First-principles data

r²SCAN+U gives MnLi2GeCl6 (R3) a mean Bader charge (Li) of 0.92 e, a mean Bader charge (Mn) of 1.47 e, a mean Bader charge (Ge) of 1.20 e and a mean Bader charge (Cl) of -0.75 e.
DFT-r2SCAN gives beta-AlCuAu2 a mean Bader charge (Au) of -1.13 e, a mean Bader charge (Cu) of 0.32 e and a mean Bader charge (Al) of 1.94 e.
DFT-r2SCAN gives SnAu6CuSr2 (C2/m) an electrons per atom (filled shells, Sn 5p) of 3.3 and a band centre from the Fermi level (filled shells, Sn 5p) of -3.18 eV.
r²SCAN+U predicts that AcPuO5 (Immm) has a volume of 18 Å³ per atom.
DFT-r2SCAN predicts that GaKCs2F6 (Fm-3m) has a field gradient Vzz (Cs) of 0.00 ×10²¹ V/m², a field gradient Vzz (K) of 0.00 ×10²¹ V/m², a field gradient Vzz (Ga) of 0.00 ×10²¹ V/m², a field gradient Vzz (F) of 8.15 ×10²¹ V/m² and a field gradient's asymmetry (F) of 0.00.
DFT-r2SCAN predicts that NaCl-type KH has a mean Bader basin volume (K) of 24.1 Å³ and a mean Bader basin volume (H) of 21.1 Å³.
r²SCAN+rVV10 predicts that SnCs2IBrCl2 (I4mm) has an energy of formation of -1.7 eV per atom.
r²SCAN+U gives MgGe2VO6 (P2_1/c) an elastic constant (C44) of 57.5 GPa, an elastic constant (C55) of 65.0 GPa, an elastic constant (C66) of 61.7 GPa, an elastic constant (C15) of -5.0 GPa, an elastic constant (C25) of 6.5 GPa and an elastic constant (C35) of -13.0 GPa.
DFT-HSE06 gives BiGd6O12 (R-3) a calculated gap of one spin of 3.84 eV.
DFT-r2SCAN gives AlRh8 (I4/mmm) a net moment of 0.2 μB per atom.
DFT-r2SCAN predicts that YMg4Pd2 (P42/mnm) has a calculated band gap of 0.0 eV.
DFT-r2SCAN gives Pt2RhGe (P4/mmm) an energy of formation of -0.3 eV per atom.